Compound & Symmetry & System & Functional & Remark & Principal ¹⁷O hyperfine value (smallest in size) [MHz] & Principal ¹⁷O hyperfine value (middle in size) [MHz] & Principal ¹⁷O hyperfine value (largest in size) [MHz] & Core-polarization part of the isotropic ¹⁷O hyperfine coupling [MHz] \\
\hline
monoclinic HfO2 & P21/c & Bi on Hf's site, charge 0, spin 1/2, about C1 symmetry, nucleus: O with 2 Hf at 2.03 to 2.11 Å and 1 Bi at 2.13 Å, 2.13 Å from the atom with the most spin & HSE06 & this charge is never the stable one & -29.5 & -29.7 & -85.1 & 15.1 \\
ordered Hf0.5Zr0.5O2 & Pc & substitutional Cr impurity at the Hf site, polar orthorhombic phase, Hf and Zr in alternate (001) planes, charge -1, spin 3/2, about C1 symmetry, nucleus: O with 1 Cr at 2.00 Å, 1 Hf at 2.03 Å and 1 Zr at 2.15 Å, 2.0 Å from the atom with the most spin & HSE06 & - & 0.89 & 2.15 & 5.80 & -0.27 \\